With LAK on r²SCAN geometries, we obtain for an In atom (bonded to 5 O; 3.83 Å from the defect) at interstitial H (charge -1; as H on metal; nearest metals In at 1.7 Å, Zn at 2.3 Å, Ga at 3.0 Å, In at 3.4 Å and In at 3.4 Å) in amorphous phase of In-Ga-Zn-O with 2:1:1 cation stoichiometry (remark: such values missed their lab check, which had only other elements; a learned potential made the glass; usually not the lowest form at this charge) a C_Q(¹¹⁵In) of 139 MHz.

With r2SCAN meta-GGA, we obtain for an In atom (bonded to 4 O and 1 H; to 5 O without the defect; 2.34 Å from the defect) at an O vacancy holding one H (charge +1; as H on metal; the missing O was bonded to 1 In, 1 Ga and 1 Zn; nearest metals Ga at 1.7 Å, Zn at 2.1 Å, In at 2.3 Å, Zn at 2.8 Å and Zn at 3.0 Å) in am-InGaZnO₄ (remark: such values missed their lab check, which had only other elements; a learned potential made the glass; the sign means little, as η is near 1) a C_Q(¹¹⁵In) of -362 MHz and a η_Q of 0.95.

With HSE06 on r²SCAN geometries, we obtain for an In atom (bonded to 5 O; to 6 O without the defect; 2.68 Å from the defect) at an O vacancy holding one H (charge +1; as H on metal; the missing O was bonded to 2 In and 2 Ga; nearest metals Ga at 2.0 Å, In at 2.1 Å, Ga at 2.3 Å, In at 2.7 Å and Ga at 3.3 Å) in amorphous indium-gallium oxide (3:1 In:Ga) (remark: such values missed their lab check, which had only other elements; a learned potential made the glass) a C_Q(¹¹⁵In) of 277 MHz.

With r²SCAN with semicore states, we obtain for an In atom (bonded to 6 O at 2.10 to 2.27 Å) in amorphous In2O3 (defect-free, quenched sample 1) (remark: such values missed their lab check, which had only other elements; a learned potential made the glass) a C_Q(¹¹⁵In) of -95 MHz.

Calculations on an In atom (with a share of the trapped electrons; neighbours O at 2.11, 2.14, 2.26 and 2.35 Å; H at 2.25 Å; nearest metal In at 2.90 Å; 1.99 Å from the defect) at an O vacancy holding one H (charge -1; as H on metal; the missing O was bonded to 4 In; nearest metals In at 1.8 Å, In at 2.0 Å, In at 2.6 Å, In at 2.8 Å and In at 3.4 Å) in amorphous phase of In-Ga-Zn-O with 4:1:1 cation stoichiometry with LAK on r²SCAN geometries (remark: such values missed their lab check, which had only other elements; a learned potential made the glass; it may ionize in a larger cell; metals trap two of the electrons, and in HSE06 such forms are almost never as stable as charge +1; the sign means little, as η is near 1) yield a C_Q(¹¹⁵In) of 116 MHz and a η_Q of 0.89.

With r2SCAN meta-GGA, we obtain for an In atom (bonded to 5 O; 3.45 Å from the defect) at an O vacancy holding one H (charge +1; as H on metal; the missing O was bonded to 1 In, 1 Ga and 1 Zn; nearest metals Ga at 1.8 Å, In at 2.0 Å, Zn at 2.8 Å, In at 3.4 Å and Zn at 3.7 Å) in amorphous In-Ga-Zn oxide (In:Ga:Zn = 5:1:6) (remark: such values missed their lab check, which had only other elements; a learned potential made the glass) a C_Q(¹¹⁵In) of -209 MHz and a η_Q of 0.89.

With r2SCAN meta-GGA, we obtain for an In atom (bonded to 5 O; 2.84 Å from the defect) at an O vacancy holding one H (charge +1; as H on metal; the missing O was bonded to 3 In; nearest metals In at 2.0 Å, In at 2.1 Å, In at 2.8 Å, In at 3.3 Å and In at 3.7 Å) in amorphous indium-zinc oxide (2:1 In:Zn) (remark: such values missed their lab check, which had only other elements; a learned potential made the glass) a C_Q(¹¹⁵In) of 307 MHz and a η_Q of 0.23.

Calculations on an In atom (bonded to 5 O at 2.03 to 2.46 Å) in amorphous indium-gallium oxide (2:1 In:Ga) (defect-free, quenched sample 1) with HSE06 on r²SCAN geometries (remark: such values missed their lab check, which had only other elements; a learned potential made the glass) yield a C_Q(¹¹⁵In) of 213 MHz.

With LAK on r²SCAN geometries, we obtain for an In atom (bonded to 6 O; 3.97 Å from the defect) at an O vacancy holding one H (charge -1; as H on metal; the missing O was bonded to 3 In; nearest metals In at 1.7 Å, In at 1.9 Å, In at 2.4 Å, Ga at 3.4 Å and In at 3.4 Å) in amorphous indium-gallium oxide (1:1 In:Ga) (remark: such values missed their lab check, which had only other elements; a learned potential made the glass; metals trap two of the electrons, and in HSE06 such forms are almost never as stable as charge +1) a C_Q(¹¹⁵In) of 218 MHz.

Calculations on an In atom (bonded to 5 O; to 6 O without the defect; 2.18 Å from the defect) at an O vacancy (charge 0; the missing O was bonded to 3 In and 1 Zn; nearest metals Zn at 1.9 Å, In at 2.1 Å, In at 2.2 Å, In at 2.7 Å and Zn at 3.3 Å) in amorphous indium-zinc oxide (1:1 In:Zn) with LAK on r²SCAN geometries (remark: such values missed their lab check, which had only other elements; a learned potential made the glass; the structure isn't a minimum in HSE06; it may ionize in a larger cell) yield a C_Q(¹¹⁵In) of -185 MHz.

Calculations on an In atom (bonded to 4 O; 3.83 Å from the defect) at interstitial H (charge +1; as a hydroxyl; nearest metals Zn at 2.2 Å, In at 2.6 Å, In at 2.7 Å, In at 2.8 Å and In at 2.9 Å) in amorphous phase of In-Ga-Zn-O with 10:1:1 cation stoichiometry with HSE06 on r²SCAN geometries (remark: such values missed their lab check, which had only other elements; a learned potential made the glass) yield a C_Q(¹¹⁵In) of -152 MHz.

With r2SCAN meta-GGA, we obtain for an In atom (bonded to 5 O; 3.86 Å from the defect) at an O vacancy holding one H (charge -1; as H on metal; the missing O was bonded to 1 In and 3 Zn; nearest metals Zn at 1.5 Å, Zn at 1.8 Å, In at 2.0 Å, Zn at 2.5 Å and Zn at 3.1 Å) in amorphous indium-zinc oxide (1:3 In:Zn) (remark: such values missed their lab check, which had only other elements; a learned potential made the glass; it may ionize in a larger cell; metals trap two of the electrons, and in HSE06 such forms are almost never as stable as charge +1) a C_Q(¹¹⁵In) of 239 MHz and a η_Q of 0.39.

Calculations on an In atom (bonded to 5 O; 3.97 Å from the defect) at an O vacancy (charge +2; the missing O was bonded to 2 In and 2 Zn; nearest metals Zn at 2.2 Å, In at 2.4 Å, In at 2.5 Å, Zn at 2.7 Å and Ga at 3.4 Å) in amorphous In-Ga-Zn oxide (In:Ga:Zn = 3:1:1) with r2SCAN meta-GGA (remark: such values missed their lab check, which had only other elements; a learned potential made the glass; the sign means little, as η is near 1) yield a C_Q(¹¹⁵In) of -149 MHz and a η_Q of 0.93.

With HSE06 on r²SCAN geometries, we obtain for an In atom (bonded to 7 O; to 6 O without the defect; 3.93 Å from the defect) at an O vacancy holding two H (charge 0; as two H on metals; the missing O was bonded to 3 In; nearest metals In at 2.0 Å, In at 2.1 Å, In at 2.3 Å, In at 2.8 Å and In at 3.3 Å) in amorphous indium-zinc oxide (5:1 In:Zn) (remark: such values missed their lab check, which had only other elements; a learned potential made the glass) a C_Q(¹¹⁵In) of 99 MHz.

With HSE06 on r²SCAN geometries, we obtain for an In atom (neighbours O at 2.18, 2.28, 2.34, 2.39, 2.40 and 2.46 Å; H at 1.90 Å; nearest metal Ga at 3.04 Å; 1.9 Å from the defect) at interstitial H (charge -1; as H on metal; nearest metals In at 1.9 Å, In at 2.0 Å, Zn at 3.1 Å, Zn at 3.2 Å and In at 3.3 Å) in amorphous phase of In-Ga-Zn-O with 2:1:2 cation stoichiometry (remark: such values missed their lab check, which had only other elements; a learned potential made the glass; the structure isn't a minimum in HSE06; usually not the lowest form at this charge) a C_Q(¹¹⁵In) of 163 MHz and a η_Q of 0.67.

Calculations on an In atom (bonded to 6 O; 3.98 Å from the defect) at interstitial H (charge +1; as a hydroxyl; nearest metals Zn at 2.3 Å, Ga at 2.5 Å, Zn at 2.5 Å, In at 2.6 Å and Zn at 2.9 Å) in amorphous In-Ga-Zn oxide (In:Ga:Zn = 1:1:4) with r2SCAN meta-GGA (remark: such values missed their lab check, which had only other elements; a learned potential made the glass; includes a lasting rearrangement of the glass) yield a C_Q(¹¹⁵In) of -340 MHz and a η_Q of 0.52.